DFT (r2SCAN) run on HgTl2Te4 (space group I-4), on the lattice of HgIn2Te4 finished: average distance from each atom to its closest neighbor = 2.855 Å, average nearest-neighbor distance at the 4-coordinate Tl site = 2.885 Å